Calculated properties

In-Ga-O in the amorphous phase (In:Ga at. ratio 1:2), O atom (neighbours Ga at 1.82 Å (which has 4 O), Ga at 1.84 Å (4 O); 3.78 Å from the defect) at an O vacancy (charge 0; the missing O was bonded to 2 In and 1 Ga; nearest metals In at 1.6 Å, Ga at 1.8 Å, In at 2.7 Å, Ga at 3.0 Å and Ga at 3.3 Å), 1 eV broadening, energy scale calibrated to ZnO's measured peak by r²SCAN with half a core hole (remark: such values missed their lab check; a learned potential made the glass) => X-ray absorption onset E_onset at the O K edge (0.25 Mb criterion) 531.93 eV, center of gravity of the O K-edge absorption from 528 to 548 eV 538.58 eV, X-ray absorption peak energy Ep (O K edge, 1st of 2 peaks) 537.0 eV, E_peak (O K-edge XAS, 2nd of 2 peaks) 542.4 eV
In-Ga-O in the amorphous phase (In:Ga at. ratio 1:1), O atom (of those within 4 Å) whose 1s level changes most at an O vacancy (charge +2) by r²SCAN with a full core hole (remark: such values missed their lab check; a learned potential made the glass; some sites aren't minima in HSE06; some sites include a lasting rearrangement of the glass) => onset energy E_onset of the O K absorption edge at 0.25 Mb (average of the 3 sites with a first coordination shell of 3 In, 1 eV broadening, calibrated against the measured ZnO peak) 531.17 eV, photon energy at which the O K-edge cross-section first reaches 0.25 Mb, averaged over the 9 sites bonded to 3 In and 1 Ga (1 eV broadening, calibrated to the measured ZnO peak) 531.82 eV, onset energy E_onset of the O K absorption edge at 0.25 Mb (average of the 3 sites with a first coordination shell of 4 In, 1 eV broadening, calibrated against the measured ZnO peak) 531.60 eV, photon energy at which the O K-edge cross-section first reaches 0.25 Mb, averaged over the 9 sites bonded to 1 In and 2 Ga (1 eV broadening, calibrated to the measured ZnO peak) 532.30 eV, O K-edge XAS centroid (528–548 eV, 1 eV broadening, calibrated to the measured ZnO peak, averaged over 38 sites) 538.47 eV, normalized first moment of the O K-edge XAS over 528–548 eV (1 eV broadening, energy axis aligned to the experimental ZnO peak, lowest of 38 sites) 537.88 eV
amorphous In-Ga-Zn oxide (In:Ga:Zn = 2:1:3), O atom (neighbours Ga at 1.77 Å (which has 4 O), Zn at 1.88 Å (4 O), Zn at 1.97 Å (4 O)), defect-free, quenched sample 2, 1 eV broadening, energy scale calibrated to ZnO's measured peak by r²SCAN with a full core hole (remark: such values missed their lab check; a learned potential made the glass) => X-ray absorption onset E_onset at the O K edge (0.25 Mb criterion) 532.36 eV, center of gravity of the O K-edge absorption from 528 to 548 eV 538.81 eV, X-ray absorption peak energy Ep (O K edge, 1st of 2 peaks) 535.0 eV, E_peak (O K-edge XAS, 2nd of 2 peaks) 540.9 eV
a-InGaZnO₄ at a low density of 5.53 g/cm³, O atom (neighbours Ga at 1.84 Å (which has 4 O), In at 2.10 Å (4 O), In at 2.14 Å (4 O); 3.48 Å from the defect) at an O vacancy (charge 0; the missing O was bonded to 3 In and 1 Zn; nearest metals In at 1.7 Å, Zn at 2.0 Å, In at 2.5 Å, In at 2.9 Å and In at 2.9 Å), 1 eV broadening, energy scale calibrated to ZnO's measured peak by LAK with a full core hole on r²SCAN geometries (remark: such values missed their lab check; a learned potential made the glass) => X-ray absorption onset E_onset at the O K edge (0.25 Mb criterion) 531.61 eV, center of gravity of the O K-edge absorption from 528 to 548 eV 538.28 eV, X-ray absorption peak energy Ep (O K edge, 1st of 4 peaks) 534.5 eV, E_peak (O K-edge XAS, 2nd of 4 peaks) 538.4 eV, O K-edge XANES peak position (peak 3 of 4) 540.6 eV, oxygen K-edge absorption peak energy (4th of 4 peaks) 543.5 eV
Ga-Zn-O in the amorphous phase (Ga:Zn at. ratio 1:5), O atom (neighbours Zn at 2.01 Å (which has 4 O), Zn at 2.01 Å (4 O), Zn at 2.02 Å (4 O), Zn at 2.06 Å (4 O)), defect-free, quenched sample 4, 1 eV broadening, energy scale calibrated to ZnO's measured peak by LAK with a full core hole on r²SCAN geometries (remark: such values missed their lab check; a learned potential made the glass) => X-ray absorption onset E_onset at the O K edge (0.25 Mb criterion) 531.96 eV, center of gravity of the O K-edge absorption from 528 to 548 eV 538.17 eV, X-ray absorption peak energy Ep (O K edge, 1st of 2 peaks) 534.3 eV, E_peak (O K-edge XAS, 2nd of 2 peaks) 544.3 eV
amorphous multicomponent oxide with In, Ga and Zn cations in a mole ratio of 2:1:2, O atom (neighbours Ga at 1.89 Å (which has 5 O), Ga at 1.92 Å (5 O), In at 2.17 Å (5 O)), defect-free, quenched sample 6, 1 eV broadening, energy scale calibrated to ZnO's measured peak by r²SCAN with half a core hole (remark: such values missed their lab check; a learned potential made the glass) => X-ray absorption onset E_onset at the O K edge (0.25 Mb criterion) 531.72 eV, center of gravity of the O K-edge absorption from 528 to 548 eV 539.02 eV, X-ray absorption peak energy Ep (O K edge, 1st of 4 peaks) 534.6 eV, E_peak (O K-edge XAS, 2nd of 4 peaks) 537.1 eV, O K-edge XANES peak position (peak 3 of 4) 540.0 eV, oxygen K-edge absorption peak energy (4th of 4 peaks) 546.7 eV
amorphous multicomponent oxide with In, Ga and Zn cations in a mole ratio of 3:2:1, O atom (neighbours Ga at 1.90 Å (which has 4 O), Ga at 1.95 Å (5 O), In at 2.07 Å (6 O)), defect-free, quenched sample 3, 1 eV broadening, energy scale calibrated to ZnO's measured peak by LAK with a full core hole on r²SCAN geometries (remark: such values missed their lab check; a learned potential made the glass) => X-ray absorption onset E_onset at the O K edge (0.25 Mb criterion) 531.98 eV, center of gravity of the O K-edge absorption from 528 to 548 eV 539.01 eV, X-ray absorption peak energy Ep (O K edge, 1st of 3 peaks) 533.9 eV, E_peak (O K-edge XAS, 2nd of 3 peaks) 538.1 eV, O K-edge XANES peak position (peak 3 of 3) 543.7 eV
amorphous Ga-Zn oxide (Ga:Zn = 2:1), O atom (neighbours Ga at 1.94 Å (which has 4 O), Ga at 1.96 Å (4 O), Ga at 1.99 Å (4 O)), defect-free, quenched sample 3, 1 eV broadening, energy scale calibrated to ZnO's measured peak by r²SCAN with half a core hole (remark: such values missed their lab check; a learned potential made the glass) => X-ray absorption onset E_onset at the O K edge (0.25 Mb criterion) 532.96 eV, center of gravity of the O K-edge absorption from 528 to 548 eV 538.71 eV, X-ray absorption peak energy Ep (O K edge, 1st of 2 peaks) 534.6 eV, E_peak (O K-edge XAS, 2nd of 2 peaks) 538.3 eV
amorphous multicomponent oxide with In, Ga and Zn cations in a mole ratio of 4:1:1, hydroxyl's O at interstitial H (charge +1) by r²SCAN with half a core hole (remark: such values missed their lab check; a learned potential made the glass; some sites aren't minima in HSE06; some sites include a lasting rearrangement of the glass) => photon energy at which the O K-edge absorption cross-section rises to 0.25 Mb (mean of 30 sites, 1 eV broadening, calibrated on the experimental ZnO peak) 533.28 eV, minimum O K-edge absorption onset over 30 sites (cross-section threshold 0.25 Mb, 1 eV broadening, calibrated to the measured ZnO peak) 532.54 eV, O K-edge onset (σ = 0.25 Mb, 1 eV broadening, calibrated to expt. ZnO peak, max. of 30 sites) 534.29 eV, 1σ width of the distribution of O K-edge absorption onset energies over 30 sites 0.42 eV, onset energy E_onset of the O K absorption edge at 0.25 Mb (average of the 4 sites with a first coordination shell of 2 In, 1 eV broadening, calibrated against the measured ZnO peak) 533.01 eV, photon energy at which the O K-edge cross-section first reaches 0.25 Mb, averaged over the 4 sites bonded to 2 In and 1 Ga (1 eV broadening, calibrated to the measured ZnO peak) 533.45 eV
amorphous multicomponent oxide with In, Ga and Zn cations in a mole ratio of 4:2:3, O atom (neighbours Ga at 1.85 Å (which has 4 O), Ga at 1.86 Å (4 O), In at 2.19 Å (6 O)), defect-free, quenched sample 5, 1 eV broadening, energy scale calibrated to ZnO's measured peak by r²SCAN with half a core hole (remark: such values missed their lab check; a learned potential made the glass) => X-ray absorption onset E_onset at the O K edge (0.25 Mb criterion) 532.56 eV, center of gravity of the O K-edge absorption from 528 to 548 eV 539.03 eV, X-ray absorption peak energy Ep (O K edge, 1st of 2 peaks) 536.1 eV, E_peak (O K-edge XAS, 2nd of 2 peaks) 539.1 eV
Ga-Zn-O in the amorphous phase (Ga:Zn at. ratio 5:1), O atom (neighbours Ga at 1.77 Å (which has 4 O), Ga at 1.78 Å (4 O); 2.84 Å from the defect) at an O vacancy (charge +2; the missing O was bonded to 3 Ga; nearest metals Ga at 2.2 Å, Ga at 2.4 Å, Ga at 2.5 Å, Ga at 2.5 Å and Ga at 2.8 Å), 1 eV broadening, energy scale calibrated to ZnO's measured peak by r²SCAN with a full core hole (remark: such values missed their lab check; a learned potential made the glass; includes a lasting rearrangement of the glass) => X-ray absorption onset E_onset at the O K edge (0.25 Mb criterion) 531.38 eV, center of gravity of the O K-edge absorption from 528 to 548 eV 538.40 eV, X-ray absorption peak energy Ep (O K edge, 1st of 5 peaks) 533.8 eV, E_peak (O K-edge XAS, 2nd of 5 peaks) 535.5 eV, O K-edge XANES peak position (peak 3 of 5) 540.6 eV, oxygen K-edge absorption peak energy (4th of 5 peaks) 542.8 eV
amorphous multicomponent oxide with In, Ga and Zn cations in a mole ratio of 5:1:6, O atom (neighbours Zn at 2.00 Å (which has 4 O), Zn at 2.01 Å (4 O), In at 2.14 Å (6 O), In at 2.34 Å (6 O)), defect-free, quenched sample 6, 1 eV broadening, energy scale calibrated to ZnO's measured peak by r²SCAN with a full core hole (remark: such values missed their lab check; a learned potential made the glass) => X-ray absorption onset E_onset at the O K edge (0.25 Mb criterion) 531.89 eV, center of gravity of the O K-edge absorption from 528 to 548 eV 538.16 eV, X-ray absorption peak energy Ep (O K edge, 1st of 2 peaks) 533.6 eV, E_peak (O K-edge XAS, 2nd of 2 peaks) 537.5 eV
amorphous In-Ga oxide (In:Ga = 2:1), O atom (of those within 4 Å) whose 1s level changes most at an O vacancy (charge +2) by LAK with a full core hole on r²SCAN geometries (remark: such values missed their lab check; a learned potential made the glass; some sites aren't minima in HSE06; some sites include a lasting rearrangement of the glass) => photon energy at which the O K-edge absorption cross-section rises to 0.25 Mb (mean of 35 sites, 1 eV broadening, calibrated on the experimental ZnO peak) 531.64 eV, minimum O K-edge absorption onset over 35 sites (cross-section threshold 0.25 Mb, 1 eV broadening, calibrated to the measured ZnO peak) 530.60 eV, O K-edge onset (σ = 0.25 Mb, 1 eV broadening, calibrated to expt. ZnO peak, max. of 35 sites) 532.51 eV, 1σ width of the distribution of O K-edge absorption onset energies over 35 sites 0.51 eV, photon energy at which the O K-edge cross-section first reaches 0.25 Mb, averaged over the 11 sites bonded to 2 In and 1 Ga (1 eV broadening, calibrated to the measured ZnO peak) 531.53 eV, photon energy at which the O K-edge cross-section first reaches 0.25 Mb, averaged over the 7 sites bonded to 2 In and 2 Ga (1 eV broadening, calibrated to the measured ZnO peak) 531.93 eV
amorphous In-Ga-Zn oxide (In:Ga:Zn = 2:3:1), O atom (neighbours Ga at 1.88 Å (which has 5 O), Ga at 1.89 Å (5 O), In at 2.21 Å (6 O)), defect-free, quenched sample 6, 1 eV broadening, energy scale calibrated to ZnO's measured peak by LAK with a full core hole on r²SCAN geometries (remark: such values missed their lab check; a learned potential made the glass) => X-ray absorption onset E_onset at the O K edge (0.25 Mb criterion) 532.19 eV, center of gravity of the O K-edge absorption from 528 to 548 eV 538.66 eV, X-ray absorption peak energy Ep (O K edge, 1st of 2 peaks) 533.9 eV, E_peak (O K-edge XAS, 2nd of 2 peaks) 540.5 eV
In-Zn-O in the amorphous phase (In:Zn at. ratio 1:5), O atom (of a hydroxyl; neighbours Zn at 1.97 Å (which has 5 O), Zn at 2.05 Å (5 O), Zn at 2.09 Å (5 O); H at 0.969 Å; 0.97 Å from the defect) at interstitial H (charge +1; as a hydroxyl; nearest metals Zn at 2.4 Å, Zn at 2.5 Å, Zn at 2.5 Å, Zn at 2.6 Å and Zn at 2.6 Å), 1 eV broadening, energy scale calibrated to ZnO's measured peak by LAK with a full core hole on r²SCAN geometries (remark: such values missed their lab check; a learned potential made the glass; includes a lasting rearrangement of the glass) => X-ray absorption onset E_onset at the O K edge (0.25 Mb criterion) 533.38 eV, center of gravity of the O K-edge absorption from 528 to 548 eV 539.61 eV, O K-edge absorption peak energy (single peak) 538.8 eV
In-Zn-O in the amorphous phase (In:Zn at. ratio 2:1), O atom (neighbours In at 2.13 Å (which has 5 O), In at 2.16 Å (6 O), In at 2.18 Å (6 O)), defect-free, quenched sample 3, 1 eV broadening, energy scale calibrated to ZnO's measured peak by r²SCAN with half a core hole (remark: such values missed their lab check; a learned potential made the glass) => X-ray absorption onset E_onset at the O K edge (0.25 Mb criterion) 530.97 eV, center of gravity of the O K-edge absorption from 528 to 548 eV 537.98 eV, X-ray absorption peak energy Ep (O K edge, 1st of 3 peaks) 532.8 eV, E_peak (O K-edge XAS, 2nd of 3 peaks) 536.3 eV, O K-edge XANES peak position (peak 3 of 3) 538.1 eV